At the PBEsol level, Al2NP (Pmc21) shows a volume of 14.7 Å³/atom.
At the PET-OMAD-S (machine-learned potential) level, a neutral Cu-on-Rh antisite (11-fold site) in CuRh2Sn2 (Pmma) (30-atom cell, from the pure elements) shows a formation energy of 0.91 eV.
At the r2SCAN+D3(BJ)-ATM level, the (11-20) surface plane of Ga2Cu2ScCa (P-3m1) (thickness t = 6.4 Å) shows a computed band gap of 0.00 eV.
At the optB88-vdW level, Y2Au4ZnGa3 (P-4m2) shows a density of states within about 0.4 eV of the Fermi level of 0.487 states/eV per atom.
According to r2SCAN, Au2YLaGe2 (Imm2) has a formation energy of -0.93 eV/atom.
According to v2-sregTM, the (101) surface plane of Al2Co3Nb (P4/mmm) (thickness t = 10.6 Å) has a density of states within about 0.2 eV of the Fermi level of 0.648 states/eV per atom.
At the r2SCAN level, the (010) surface plane of Bi2Ti (Fddd) (thickness t = 10.1 Å) shows a mean distance to the nearest neighbour of 2.896 Å, a distance between the film's outermost nuclei of 9.377 Å and a shortest distance between two atoms of 2.817 Å.
At the PBEsol level, Si-site In (In_{Si}) (site 8 of 8) in Ti3W2Hf3Si8 (Pm) (on 1 of 16 sublattice sites) shows a substitution energy of 1.59 eV.
According to r2SCAN, the (001) surface plane of Pt2Co (I4_1/amd) (thickness t = 11.4 Å) has a density of states within about 0.2 eV of the Fermi level of 0.924 states/eV per atom, a spin polarisation near the Fermi level of -42.73 % and a largest spin moment on one atom of 2.310 μB.
At the HSE03 level, Ti2TaSi4Ge2 (C2) shows a density of states within about 0.4 eV of the Fermi level of 0.265 states/eV per atom and an energy of mixing from Ti2TaGe6 and Ti2TaSi6 in the C222 structure of 15.26 meV/atom.
According to r2SCAN, a neutral interstitial H atom (H_{i}) in vanadium disilicide (VSi2) (I4/mmm) (27-atom supercell) has a density of states within about 0.4 eV of the Fermi level of 0.373 states/eV per atom.
At the r2SCAN level, PdPt4Fe5 (P4/mmm) shows a lowest optical phonon at the zone centre (negative if imaginary) of 42.35 cm⁻¹.
At the HSE06 level, the (11-20) surface plane of GaPd2Ba (R-3m) (thickness t = 13.1 Å) shows a density of states within about 0.2 eV of the Fermi level of 0.470 states/eV per atom.
At the r2SCAN+rVV10 level, Pb substituting for Mo (next to 9 Mo, 2 Ta and 3 Ti) in Ti3TaMo8 (Immm) (1 in 24) shows a density of states within about 0.4 eV of the Fermi level of 0.711 states/eV per atom.
According to HSE06, SnZnCu2O4 (C2/m) has a computed widest gap near the Fermi level of 1.819 eV and a computed gap between filled and empty levels of 1.819 eV.
According to GAM, the (100) surface plane of Ag8Au (I4/mmm) (thickness t = 17.2 Å) has a work function of 4.01 eV.
According to r2SCAN, Si-site Ru (Ru_{Si}) in chalcopyrite zinc silicon arsenide (I-42d) (on 1 of 8 sublattice sites) has a lattice constant a of 5.605 Å, a lattice constant c of 10.94 Å, a mean distance from the doped site to its 4 nearest neighbours of 2.359 Å and a change in volume per atom of 0.047 %.
At the PBEsol level, Pd5Pt (P-6m2) (remark: without LO-TO splitting) shows a highest zone-center phonon of 221 cm-1.
According to LDA+U, the (001) surface plane of CoI2O6 (P2_1) (thickness t = 9.3 Å) has a largest spin moment on one atom of 2.672 μB.
According to MACE-MPA-0 (machine-learned potential), Ru8Mn4SbAs3 (Pm-3m) has a formation energy of -0.14 eV/atom.
At the N12 level, the (311) surface of PtIn2 (Fm-3m) (9.6 Å film) shows a work function of 4.03 eV.
According to r2SCAN, Zn-site Zr (Zr_{Zn}) in ilmenite-type zinc metagermanate (R-3) (on 1 of 8 sublattice sites) has a substitution energy of -1.93 eV.
At the HSE06 level, Cd substituting for Pd in LaPd2Ge (Pnma) (1 in 16) (remark: doubtful: it includes the strain energy of another functional's geometry) shows a substitution energy of 1.65 eV.
At the LDA level, Y3ZnAl2 (P4/mmm) shows a density of states within about 0.4 eV of the Fermi level of 0.611 states/eV per atom.